Calculated properties

HSE06 run on Nb4Co in Fmmm finished: volume = 16.2 Å3/atom
PBEsol run on orthorhombic Ca3Sn2O7 in #65 finished: enthalpy of formation = -2.15 eV per atom
LDA run on orthorhombic TaNb2W2Mo in #38 (remark: doubtful: it includes the strain energy of another functional's geometry) finished: enthalpy of formation = -0.07 eV per atom
HSE06 run on TaPt in Cmcm finished: enthalpy of formation = -0.69 eV per atom
PBEsol run on rhombohedral CsKTe in #166 finished: electron effective mass = 0.31 m_0
r2SCAN run on orthorhombic BeZnSeTe in #25, under uniaxial strain of +2.4% in the [001] direction finished: unit-cell parameter a = 3.948 Å, b lattice parameter = 3.979 Å, lattice parameter c = 5.821 Å, density = 5.103 g/cm³, average nearest-neighbor distance = 2.391 Å, minimum first-shell distance around Te = 2.449 Å
WC run on cubic MnPd7 in #225, lattice parameters set to MnFe7 values finished: magnetization M = 0.63 μ_B/atom
LDA run on TiGaB in P-6m2 finished: compression modulus = 180 GPa